r2SCAN ΔSCF run on HfZrO4 (Pc), La on Hf's site next to N on O's site, polar orthorhombic phase, Hf and Zr in alternate (001) planes, charge 0, on the O site with 2 Hf at 2.12 to 2.24 Å and 2 Zr at 2.15 to 2.26 Å, atom: O with 2 Zr at 2.12 to 2.25 Å, 1 Hf at 2.16 Å and 1 La at 2.44 Å, 2.4 Å from the defect (remark: such values missed their lab check) finished: O 1s XPS chemical shift vs. the equivalent site in the defect-free crystal = -0.37 eV, O 1s core-level binding energy shift relative to the average over O sites in the perfect crystal = -0.15 eV, O 1s initial-state CLS vs. the equivalent site in defect-free bulk = -0.30 eV, final-state relaxation contribution to the O 1s BE shift from the perfect-lattice value at the same site = -0.07 eV